DFT results

Compound & System & Theory & Remark & Core-level Ru 3d5/2 binding-energy shift (relative to the substrate's own line) [eV] \\
\hline
bare RuAl(110) & surface Ru atom (bonded to 6 Al and 4 Ru, and to Mg of the adsorbate; level with the adsorbate-free surface's top heavy atom; one of 2 alike) beside intact adsorbed MgCp2, coverage 1.00 per nm² & PBEsol ΔSCF on r2SCAN+rVV10 geometries & its lab check passed, but had no case like this; partly dissociated, with a bond stretched by over 18%; at best metastable, as a reacted form is lower & -0.11 \\